Calculated properties

compound  space group  case  functional  remark  result  expt.
chalcopyrite AgGaSe2  I-42d  -  rSCAN  doubtful: it includes the strain energy of another functional's geometry  E_f -0.5 eV atom⁻¹  formation enthalpy -239.4 kJ/mol, or -0.6203 eV/atom (298 K, EMF)
GaSe  P-6m2  sheet, 1 layer  HSE06@PBE  -  CBM depth below vacuum 3.5 eV  GaSe (phase not stated): electron affinity 3.35 eV
I2 S1 Sb2 Se1  Pmn2₁  neutral H in an interstitial position, 24-atom host supercell  LDA  doubtful: the moment doesn't fit the electron count, so bands are partly filled on this k-mesh  net spin magnetization integrated over the cell 0.875 μ_B; maximum atom-resolved spin moment 0.556 μ_B  -
tantalum niobium nitride (Ta₂NbN₃)  P-62m  (10-10) surface plane, 9.0 Å slab  PBE  -  workfunction 4.7 eV  -